BLYP gives rock-salt AgCl a one-third of the trace of the high-frequency dielectric tensor of 4.657, a long-wavelength refractive index n_∞ averaged over polarisation directions of 2.158 and a double refraction (n_e − n_o) of 0.000. In the lab, it shows an electronic permittivity of 4 (NaCl type, infrared reflectivity oscillator fit) and a refractive index of 2.0105 (at 1500 nm, 297.05 K).

GGA-PBE predicts that Mg₂TeSe (space group P4/mmm, no. 123) (1:1 superlattice) (remark: doubtful) has a one-third of the trace of the high-frequency dielectric tensor of 7.740 and a long-wavelength refractive index n_∞ averaged over polarisation directions of 2.782.

GGA-PBEsol predicts that MgCdO₂ (space group P-4m2, no. 115) (remark: doubtful) has a one-third of the trace of the high-frequency dielectric tensor of 4.581 and a long-wavelength refractive index n_∞ averaged over polarisation directions of 2.140.

BLYP gives rock-salt NaCl (space group Fm-3m, no. 225) a one-third of the trace of the high-frequency dielectric tensor of 2.429, a long-wavelength refractive index n_∞ averaged over polarisation directions of 1.558 and a double refraction (n_e − n_o) of 0.000. Experimentally, it has an electronic permittivity of 2.3 (NaCl type) and a refractive index of 1.544 (rocksalt, white light).